compound & symmetry & functional & result & measured \\
\hline
WN2 & P-6m2 & r²SCAN & density 12.32 g/cm³; cohesive energy 6.21 eV/atom & WN2 (phase not stated): density = 7.7 g/cm³ (298 K) \\
Hg3S2F2 & #199 & r²SCAN & density 8.53 g/cm³; energy above competing phases -53 meV/atom; cohesive energy 2.17 eV/atom & density = 8.68 g/cm³ (cubic, calculated from lattice parameter, X-ray density) \\
Sc8Zr4ReCo2InSi2 & #71 & r²SCAN & density 5.39 g/cm³; energy above competing phases 64 meV/atom; cohesive energy 5.05 eV/atom; states at Fermi level 0.60 per eV per atom & - \\
orthorhombic Pr2SiO4Te & - & r²SCAN & density 6.34 g/cm³; energy above competing phases -38 meV/atom & Pr2SiO4Te (β, monoclinic): density = 5.981 g/cm³ (single crystal, calculated from X-ray cell) \\
CuAsTe & #62 & r²SCAN & density 5.96 g/cm³; energy above competing phases -5 meV/atom; cohesive energy 3.08 eV/atom; states at Fermi level 0.18 per eV per atom & - \\
CuHgBe2AlTe5 & #21 & r²SCAN & density 5.87 g/cm³; energy above competing phases 35 meV/atom; cohesive energy 3.05 eV/atom & - \\
Mg5Sn2Se3I8 & #164 & r²SCAN+rVV10 & density 4.78 g/cm³; energy above competing phases 27 meV/atom; cohesive energy 3.04 eV/atom & - \\
BaLa2ZnTeSe4 & #140 & r²SCAN+rVV10 & density 6.03 g/cm³; energy above competing phases 48 meV/atom; cohesive energy 4.78 eV/atom & - \\